DFT (PBEsol) run on half-Heusler MgAuSn finished: electron-phonon resistivity ρe-ph at 300 K in the lowest-resistivity direction (SOC included) = 8.41 μΩ cm, electrical resistivity anisotropy ratio (max/min) including spin-orbit coupling = 1, Ziman resistivity ρe-ph at T = 77 K with spin-orbit coupling (SOC) = 1.53 μΩ cm, phonon-limited (1/ρ)(dρ/dT) at T = 300 K (with SOC) = 0.35 % per K, Drude scattering time τ at 300 K (with SOC) = 14.8 fs, ħω_p (PBEsol+SOC) = 6.28 eV
DFT (PBEsol) run on CaYCdTl (F-43m) finished: electron-phonon resistivity ρe-ph at 300 K in the lowest-resistivity direction (SOC included) = 22.68 μΩ cm, electrical resistivity anisotropy ratio (max/min) including spin-orbit coupling = 1, Ziman resistivity ρe-ph at T = 77 K with spin-orbit coupling (SOC) = 4.65 μΩ cm, phonon-limited (1/ρ)(dρ/dT) at T = 300 K (with SOC) = 0.346 % per K, Drude scattering time τ at 300 K (with SOC) = 17.8 fs, ħω_p (PBEsol+SOC) = 3.48 eV
DFT (PBEsol) run on sodium calcium copper antimonide (NaCa2Cu3Sb3) (P-6m2, No. 187) finished: electron-phonon resistivity ρe-ph at 300 K in the lowest-resistivity direction (SOC included) = 15.78 μΩ cm, electrical resistivity anisotropy ratio (max/min) including spin-orbit coupling = 16.20, Ziman resistivity ρe-ph at T = 77 K with spin-orbit coupling (SOC) = 4.39 μΩ cm, phonon-limited (1/ρ)(dρ/dT) at T = 300 K (with SOC) = 0.351 % per K, Drude scattering time τ at 300 K (with SOC) = 20.5 fs, ħω_p (PBEsol+SOC) = 3.23 eV
DFT (PBEsol) run on LiPt2Cu intermetallic (R-3m, No. 166) finished: electron-phonon resistivity ρe-ph at 300 K in the lowest-resistivity direction (SOC included) = 4.15 μΩ cm, electrical resistivity anisotropy ratio (max/min) including spin-orbit coupling = 4.91, Ziman resistivity ρe-ph at T = 77 K with spin-orbit coupling (SOC) = 0.92 μΩ cm, phonon-limited (1/ρ)(dρ/dT) at T = 300 K (with SOC) = 0.361 % per K, Drude scattering time τ at 300 K (with SOC) = 23.2 fs, ħω_p (PBEsol+SOC) = 6.10 eV
DFT (PBEsol) run on CoPtBe2 intermetallic (Fm-3m, No. 225) finished: electron-phonon resistivity ρe-ph at 300 K in the lowest-resistivity direction (SOC included) = 3.27 μΩ cm, electrical resistivity anisotropy ratio (max/min) including spin-orbit coupling = 1, square-wire resistivity ρ (w = 8 nm, T = 300 K, SOC included) = 13.8 μΩ cm
DFT (PBEsol) run on Li2MgPb intermetallic (Fm-3m, No. 225) finished: electron-phonon resistivity ρe-ph at 300 K in the lowest-resistivity direction (SOC included) = 22.30 μΩ cm, electrical resistivity anisotropy ratio (max/min) including spin-orbit coupling = 1, Ziman resistivity ρe-ph at T = 77 K with spin-orbit coupling (SOC) = 4.37 μΩ cm, phonon-limited (1/ρ)(dρ/dT) at T = 300 K (with SOC) = 0.36 % per K, Drude scattering time τ at 300 K (with SOC) = 9.6 fs, ħω_p (PBEsol+SOC) = 4.79 eV
DFT (PBEsol) run on LiPt2Be (Fm-3m) finished: electron-phonon resistivity ρe-ph at 300 K in the lowest-resistivity direction (SOC included) = 2.98 μΩ cm, electrical resistivity anisotropy ratio (max/min) including spin-orbit coupling = 1, Ziman resistivity ρe-ph at T = 77 K with spin-orbit coupling (SOC) = 0.43 μΩ cm, phonon-limited (1/ρ)(dρ/dT) at T = 300 K (with SOC) = 0.399 % per K, Drude scattering time τ at 300 K (with SOC) = 30.6 fs, ħω_p (PBEsol+SOC) = 7.32 eV
DFT (PBEsol) run on TaBeB (P-6m2) finished: electron-phonon resistivity ρe-ph at 300 K in the lowest-resistivity direction (SOC included) = 11.11 μΩ cm, electrical resistivity anisotropy ratio (max/min) including spin-orbit coupling = 1.07, Ziman resistivity ρe-ph at T = 77 K with spin-orbit coupling (SOC) = 1.15 μΩ cm, phonon-limited (1/ρ)(dρ/dT) at T = 300 K (with SOC) = 0.47 % per K, Drude scattering time τ at 300 K (with SOC) = 125.1 fs, ħω_p (PBEsol+SOC) = 1.86 eV
DFT (PBEsol) run on BaMg2PbSn (P4/nmm) finished: electron-phonon resistivity ρe-ph at 300 K in the lowest-resistivity direction (SOC included) = 22.02 μΩ cm, electrical resistivity anisotropy ratio (max/min) including spin-orbit coupling = 30.59, Ziman resistivity ρe-ph at T = 77 K with spin-orbit coupling (SOC) = 7.15 μΩ cm, phonon-limited (1/ρ)(dρ/dT) at T = 300 K (with SOC) = 0.343 % per K, Drude scattering time τ at 300 K (with SOC) = 13.1 fs, ħω_p (PBEsol+SOC) = 3.40 eV
DFT (PBEsol) run on B2 ScIr finished: electron-phonon resistivity ρe-ph at 300 K in the lowest-resistivity direction (SOC included) = 4.74 μΩ cm, electrical resistivity anisotropy ratio (max/min) including spin-orbit coupling = 1, Ziman resistivity ρe-ph at T = 77 K with spin-orbit coupling (SOC) = 0.78 μΩ cm, phonon-limited (1/ρ)(dρ/dT) at T = 300 K (with SOC) = 0.37 % per K, Drude scattering time τ at 300 K (with SOC) = 116.1 fs, ħω_p (PBEsol+SOC) = 2.98 eV